First-principles data

According to PBEsol, FePtNi (P3m1) has a longitudinal speed of sound in a polycrystal of 5.164 km/s, a transverse speed of sound in a polycrystal of 2.706 km/s and an elastic Debye temperature of 387.4 K. At the GFN1-xTB (tight binding) level, ordered AlAs0.75P0.25 (P-43m) shows a longitudinal speed of sound in a polycrystal of 5.579 km/s, a transverse speed of sound in a polycrystal of 2.947 km/s and an elastic Debye temperature of 352.5 K.